First-principles data

crystal  symmetry  system  method  remark  result
Hf2TiSiO8  I-4m2  -  DFT-LDA  doubtful: it includes the strain energy of another functional's geometry  formation energy -3.6 eV per atom
NaAg2  Fd-3m  neutral silver monovacancy, 24-site supercell  DFT (r2SCAN)  -  average outward relaxation of the first-neighbor shell around the defect -0.009 angstrom; maximum atomic displacement in the host lattice 0.022 angstrom
(11-20) ordered FeSe0.5Te0.5 surface  P-6m2  film 4.0 angstroms in thickness  DFT (PBE)  -  workfunction 5.1 eV
InGaAs2  P3m1  (11-20) surface, 4.2 Å film  DFT (PBE)  -  specific surface energy 0.3 J/m2